orthorhombic Nb3Mo3Al2 in Pmm2, no. 25 by MACE-MPA-0 (machine-learned potential) -> isotropic shear modulus μ (Hill approximation) 76.73 GPa, Young's modulus (Voigt–Reuss–Hill average) 201.1 GPa, Poisson's ratio from the Hill-averaged bulk and shear moduli 0.310
monoclinic ordered AlAs0.25P0.75 in Pm, no. 6 by GFN1-xTB (tight binding) -> isotropic shear modulus μ (Hill approximation) 24.12 GPa, Young's modulus (Voigt–Reuss–Hill average) 61.28 GPa, largest normal-mode wavenumber at the simulation cell's Brillouin-zone center 409.5 1/cm, excess enthalpy over a mechanical mixture of R-3m AlP and R-3m AlAs -15.12 meV atom⁻¹, Poisson's ratio from the Hill-averaged bulk and shear moduli 0.270, empirical-model Hv 3.642 GPa